Task: estimate the transition-state theory on r2SCAN+rVV10 result for the reaction MoOF4 → MoOF3* + F* at a full inhibitor layer of (dimethylamino)trimethylsilane (bound by SiMe3(NMe2) + H* → SiC3H9* + C2H7N; 2.8 per nm²) on amorphous SiO₂ with 4.1 OH/nm² (A = 1.45 nm², P = 10 Pa) (remark: not checked against measurements; an unconfirmed saddle; one patch of a glass that a learned potential made; the slab has a lower form; with estimated vibrations).
Answer: log10 of the attempt frequency for reaction from the adsorbed state in s⁻¹ at 400 °C 10.4 and log10 of the rate constant from the adsorbed state in s⁻¹ at 400 °C 3.3